DFT results

| crystal | symmetry | case | theory | remark | total-energy difference E − E_I4/m [meV/atom] |
|---|---|---|---|---|---|
| tetragonal rutile VO2 | - | - | DFT (PBEsol) | doubtful: it includes the strain energy of another functional's geometry | -57.41 |
| Li6NBr3 | I4/m, No. 87 | relaxed from the Cm phase | PBE+D3(BJ) | doubtful: it includes the strain energy of another functional's geometry | 0.020 |
| NbCl5 | P2_1/c, No. 14 | - | rev-vdW-DF2 | doubtful: it includes the strain energy of another functional's geometry | -47.00 |
| cubic PbZrO3 | Pm-3m | - | DFT (PBE) | doubtful: it includes the strain energy of another functional's geometry | 14.95 |